Calculated properties

We ran HSE06-D3(BJ)//r²SCAN+rVV10 on the etch step (*O)3SiF + FNO(g) → (*O)2SiF2 + *ONO (FNO breaking the Si-O back bond) on α-cristobalite SiO2(101) with 4.9 F per nm² (1.63 nm² cell) and found that its calculated energy gap E_g of the thin slab with its surface states prior to the reaction is 8.23 eV, its energy of the highest occupied state of the initial slab, referenced to vacuum is -10.3 eV, its vacuum-aligned LUMO level of the starting slab is -2.07 eV and its calculated thin-slab energy gap with the products still on the surface, taking surface states into account is 4.86 eV. We ran HSE06-D3(BJ)//r²SCAN+rVV10 on the etch step (*Si)2(*SiF)Si• + CF3I(g) → (*Si)2(*SiF)SiI + CF3(g) (the dangling bond taking I from CF3I) on (2×1)-reconstructed Si(100) surface with each dimer atom capped by a single F (simulation cell of 1.18 nm²) (remark: its k-points omit Γ, so the gap may be too wide) and found that its calculated energy gap E_g of the thin slab with its surface states prior to the reaction is 1.44 eV, its energy of the highest occupied state of the initial slab, referenced to vacuum is -6.73 eV, its vacuum-aligned LUMO level of the starting slab is -5.29 eV, its calculated E_LUMO − E_HOMO of the reacted thin slab (surface states counted, any gas product removed) is 1.89 eV, its highest occupied orbital energy ε_HOMO of the slab relative to E_vac (post-step, any volatile product removed) is -6.89 eV and its E_LUMO − E_vac of the slab (after the step, any gaseous product desorbed) is -5.00 eV.